First-principles data

Si(100)-(2×1), with one H on each dimer atom, those unreacted Si-H bonds that were held in place (6 per cell) around the step Si-H* + HfBr4 → Si-HfBr3* + HBr, 1.2 nm² cell
functional: finite-field PBEsol
remark: not checked against measurements; each bond is taken as a local mode
total integrated IR intensity of their stretching bands before the step (out-of-plane polarization): 82 km/mol